Simulation summary

| Formula | System | Method | Remark | Mean energy of the Sc d level in the conduction band relative to the VBM [eV] | Lowest energy of the scandium d level in the conduction band, referenced to the top of the valence band [eV] | Upper limit of the conduction-band Sc d level above the valence band maximum (VBM) [eV] | Proportion of states occupied in the conduction-band Sc d level [%] | Sc-projected weight of the Sc d resonance in the conduction band [%] |
|---|---|---|---|---|---|---|---|---|
| GaSb (F-43m) with Sc replacing 3.12% of the Ga atoms (5.5×10²⁰ cm⁻³) | periodic array of neutral dopants, at the undoped r2SCAN+rVV10 lattice, no spin-orbit coupling | LAK on r2SCAN geometries | not checked against measurements | 1.53 | 1.09 | 2.30 | 0.0 | 44 |